Simulation summary

Crystal, System, Theory, Result
C-type yttria, "complex formed by a hafnium-on-yttrium substitution and a hafnium-on-yttrium substitution, charge -1, spin 1/2, on the Y site with 6 O at a mean 2.28 Å and the Y site with 6 O at a mean 2.28 Å, about C1 symmetry, nucleus: Y with 6 O at 2.28 to 2.36 Å, 3.84 Å from the atom with the most spin", PBEsol on HSE06 geometries, ∫(ρ↑ − ρ↓) dV over the atom's Voronoi cell 0.132 electrons
CuAu-type GaInAs2, "complex formed by a zinc-on-gallium substitution and a sulfur-on-arsenic substitution, In and Ga in alternate (001) planes (the real alloy is mostly random), charge 0, Cs symmetry, atom: the defect's S, with 1 Ga, 1 Zn and 2 In as neighbours", r2SCAN, "ωE (stiffest axis, all other atoms clamped) 249 cm-1; Einstein wavenumber along the intermediate principal axis (all other atoms fixed) 235 cm-1; single-atom vibrational frequency in the softest direction with all other atoms frozen 200 cm-1; ωE (stiffest axis, all other atoms clamped, 64-site cell, 1 k-point) 248 cm-1"